Calculations on monoclinic yttrium actinium indium telluride (Y2AcIn3Te6) (C2/m) with r2SCAN+rVV10 yield an Y–Te nearest-neighbor distance of 3.09 angstrom, an Ac–Te nearest-neighbor distance of 3.28 angstrom and an In–Te nearest-neighbor distance of 3.31 angstrom.

With r²SCAN, we obtain for tetragonal Cu1 O1 P1 Y1 (P4/nmm) an Y–O nearest-neighbor distance of 2.23 angstrom and a Cu–P nearest-neighbor distance of 2.33 angstrom.

With r²SCAN, we obtain for monoclinic Ru-Cu-Zn compound RuCu2Zn8 (C2/m) a Cu–Zn nearest-neighbor distance of 2.56 angstrom, a shortest Zn–Zn bond length of 2.61 angstrom and a Ru–Zn nearest-neighbor distance of 2.64 angstrom.

With r²SCAN, we obtain for monoclinic lanthanum cobalt gallium nitride (La2Co2Ga2N) (C2/m) a Co–N nearest-neighbor distance of 1.82 angstrom, a Co–Ga nearest-neighbor distance of 2.38 angstrom and a La–N nearest-neighbor distance of 2.66 angstrom.

With r2SCAN+U+rVV10, we obtain for triclinic Ni(NH2SO3)2·4H2O (P-1) a H–O nearest-neighbor distance of 0.97 angstrom, a N–H nearest-neighbor distance of 1.03 angstrom, a S–O nearest-neighbor distance of 1.45 angstrom and a Ni–O nearest-neighbor distance of 2.05 angstrom.

Calculations on tetragonal Mg-Hf-Ga compound MgHfGa2 (P4/mmm) with r²SCAN yield a Hf–Ga nearest-neighbor distance of 2.89 angstrom and a Mg–Ga nearest-neighbor distance of 2.89 angstrom.

Calculations on monoclinic yttrium palladium sulfide (Y5PdS4) (C2/m) with r²SCAN yield an Y–S nearest-neighbor distance of 2.75 angstrom and an Y–Pd nearest-neighbor distance of 2.79 angstrom.

With r²SCAN, we obtain for CdMnS2 (P3m1) a Mn–S nearest-neighbor distance of 2.41 angstrom and a Cd–S nearest-neighbor distance of 2.52 angstrom.

With r²SCAN, we obtain for monoclinic P1 Pd3 Sb1 (P21/c) a Pd–P nearest-neighbor distance of 2.37 angstrom and a Pd–Sb nearest-neighbor distance of 2.71 angstrom.

With r²SCAN, we obtain for orthorhombic Sr-Al compound Sr3Al11 (Immm) a shortest Al–Al bond length of 2.68 angstrom and a Sr–Al nearest-neighbor distance of 3.28 angstrom.

Calculations on orthorhombic scandium titanium antimonide (Sc3TiSb4) (Cmmm) with r²SCAN yield a Ti–Sb nearest-neighbor distance of 2.86 angstrom and a Sc–Sb nearest-neighbor distance of 2.91 angstrom.

With r²SCAN, we obtain for FeRhIr2 (C2/m) a Fe–Ir nearest-neighbor distance of 2.64 angstrom and a Rh–Ir nearest-neighbor distance of 2.68 angstrom.

With r²SCAN, we obtain for orthorhombic Dy-Ru-Ga compound Dy2Ru3Ga9 (Cmcm) a Ru–Ga nearest-neighbor distance of 2.53 angstrom and a Dy–Ga nearest-neighbor distance of 3.01 angstrom.

With r²SCAN, we obtain for monoclinic Br1 Cl5 Na6 (C2/m) a Na–Cl nearest-neighbor distance of 2.77 angstrom and a Na–Br nearest-neighbor distance of 2.90 angstrom.

With r2SCAN+rVV10, we obtain for YMnInS3 (Pnma) a Mn–S nearest-neighbor distance of 2.36 angstrom, an Y–S nearest-neighbor distance of 2.70 angstrom and an In–S nearest-neighbor distance of 2.92 angstrom.

Calculations on SrScAsO (Pmc21) with r²SCAN yield a Sc–O nearest-neighbor distance of 2.00 angstrom, a Sr–O nearest-neighbor distance of 2.56 angstrom and a Sc–As nearest-neighbor distance of 2.62 angstrom.